First-principles data

DFT (r2SCAN) gives K6O(SO4)2 (space group Fm-3m) a ΔHf of -1.9 eV atom⁻¹.
r²SCAN+rVV10 shifted to the HSE06 gap predicts that Cs6AlSb3 (space group P2_1/m) has a calculated energy difference ΔE (absorption onset minus band gap) of 0.36 eV, an absorption threshold for vertical transitions at α = 10 μm⁻¹ of 1.80 eV, an optical absorption coefficient for vertical transitions at a wavelength of 589 nm of 15 per μm and an ideal solar cell efficiency for a 0.5 μm thick absorber with direct absorption only of 23.5 %.